{"compound": "NiPd7Cu4Sn4", "space_group": "No. 215", "method": "PBEsol", "remark": "doubtful: the cell and its end members may not have kept one structure", "energy of mixing ΔE_mix (reference states: Ni2CuSn and Pd2CuSn, both in space group Fm-3m) [meV per atom]": 9.492}
{"compound": "Ni3PdCu2Sn2", "space_group": "No. 224", "method": "r²SCAN", "remark": "doubtful: the cell and its end members may not have kept one structure", "energy of mixing ΔE_mix (reference states: Ni2CuSn and Pd2CuSn, both in space group Fm-3m) [meV per atom]": 36.94}